Simulation summary

compound & space group & case & theory & result \\
\hline
monoclinic ScOI (scandium oxyiodide) & C2/m & - & r2SCAN, of the electrons alone & optical anisotropy Δn 0.244; optical refractive index 2.166 \\
Sr2ScSbO6 & Fm-3m & start: r²SCAN & G₀W₀@r2SCAN & G0W0-corrected r2SCAN minimum direct band gap 6.59 eV; offset of the smallest direct gap above the band gap in G0W0 starting from r2SCAN 0.00 eV \\
LaPS4 & Pnnm & - & HSE06, on the structure from r2SCAN+rVV10 & high-frequency dielectric constant (HSE06) 5.03 \\
Ba₃AsBr₃ & Pm-3m, #221 & - & r2SCAN+rVV10 & computed lowest direct bandgap 1.14 eV \\